Computed values

Calculations on substitutional K on the Al site in Al₇BN₈ (Cm) (ordered alloy, Wyckoff position 4b, coordinated by 4 N at an average distance of 1.90 Å) with HSE06 hybrid DFT (remark: this charge state isn't settled) yield a nearest-neighbor K-N distance (charge state +4) of 2.43 Å, an off-centre displacement of the K atom at charge +4 of 1.84 Å, a nearest-neighbor K-N distance (charge state +2) of 2.24 Å, an off-centre displacement of the K atom at charge +2 of 0.98 Å, a nearest-neighbor K-N distance (charge state -1) of 2.29 Å and an off-centre displacement of the K atom at charge -1 of 0.37 Å.
Calculations on an interstitial K atom in ordered In₀.₁₂₅Al₀.₈₇₅N (Cm) (chemically ordered alloy) with r2SCAN meta-GGA yield a nearest-neighbor K-N distance (charge state +1) of 2.19 Å.